* MgO (Fm-3m), Ti on Mg's site next to a vacancy of Mg, charge -1, spin 1/2, about Cs symmetry, nucleus: Ti with 6 O at 1.95 to 2.17 Å, part of the defect and with the most spin: r2SCAN on HSE06 geometries net spin on the atom (in its Voronoi cell) 0.885 electrons
* gaseous GeH2(OMe2), name: (dimethyl ether)dihydridogermanium: G0W0@ωB97X-D3(BJ)//ωB97X-D3(BJ) binding energy of occupied level 1 (counted from the highest, with levels of like energy grouped) 8.1 eV, binding energy of occupied level 2 (counted from the highest, with levels of like energy grouped) 10.5 eV, binding energy of occupied level 3 (counted from the highest, with levels of like energy grouped) 11.8 eV, binding energy of occupied level 4 (counted from the highest, with levels of like energy grouped) 13.4 eV, binding energy of occupied level 5 (counted from the highest, with levels of like energy grouped) 14.6 eV, binding energy of occupied level 6 (counted from the highest, with levels of like energy grouped) 15.2 eV